Calculated properties

* Ge(100)-(2×1), with one OH and one H on each dimer, and every OH on the same side of the row, surface Ge atom (bonded to 2 O and 3 Ge; 1.6 Å below the adsorbate-free surface's top heavy atom) beside reacted InMe3 (split into C2H6In (on O) and CH3 (on Ge)), coverage 0.78 per nm²: r2SCAN ΔSCF on r2SCAN+rVV10 geometries (remark: its lab check passed, but had no case like this; a 3p hole stands in for the 3d one; other products may be lower) Ge 3d5/2 binding energy (referenced to the vacuum level of the adsorbate-free surface, calibrated to one measured line) 34.61 eV, Ge 3d5/2 CLS relative to the substrate component 0.77 eV, Ge 3d5/2 XPS shift due to initial-state effects, measured from the substrate's own peak 0.51 eV, relaxation contribution to the Ge 3d5/2 chemical shift with respect to the substrate peak 0.26 eV